Calculated properties

According to r2SCAN+rVV10, Ag2Mo2O7 (space group P-1) (+2% biaxial strain in the (100) plane, other dimensions held) has an elastic strain energy of 4.852 meV atom⁻¹ and a mean in-plane stress σ∥ (positive = tensile) of 2.827 GPa.
At the PBEsol level, Sn3SiO8 (space group I-42m, no. 121) shows a volume of 10.6 Å³ per atom.
According to r2SCAN, Li2SiWO6 (space group R3, no. 146) has a Voigt–Reuss–Hill shear modulus of 53.28 GPa, a polycrystalline Young's modulus (Hill) of 137.6 GPa, an elastic stiffness constant C11 of 303.4 GPa, an elastic stiffness constant C12 of 132.1 GPa and an elastic stiffness constant C13 of 22.14 GPa.
At the HSE12 level, WTaCo3Ir (space group R3m, no. 160) shows a theoretical bandgap energy of 0.00 eV.
According to HSE06, NiAgCuAl (space group Pmmm, no. 47) has a density of electronic states g(E) within roughly 0.2 eV on either side of the Fermi level of 0.288 states/eV per atom and an avg. Fermi velocity vF of 8.935 10⁵ m/s.
According to r2SCAN, vanadium disilicide (space group I4/mmm, no. 139) (keeping the VGe2 lattice) has a theoretical bandgap energy of 0.00 eV. Experiment gives unstrained VSi2 (P6222) a band gap of 0 eV (a metal, no gap).
According to HSE06+BSE, C5H3I2N (space group Fmm2, no. 42) (at a pressure of 3 GPa) has an Eb (lowest direct exciton) of 0.780 eV, an energy of the first bright exciton of 3.364 eV and a n at 589 nm including e–h interaction of 2.319.
According to r2SCAN, LaYSbAs (space group R3m) has a density of electronic states g(E) within roughly 0.2 eV on either side of the Fermi level of 0.096 states/eV per atom, a Voigt–Reuss–Hill shear modulus of 40.89 GPa, a polycrystalline Young's modulus (Hill) of 101.7 GPa, an elastic stiffness constant C11 of 115.7 GPa, an elastic stiffness constant C12 of 34.86 GPa and an elastic stiffness constant C13 of 46.76 GPa.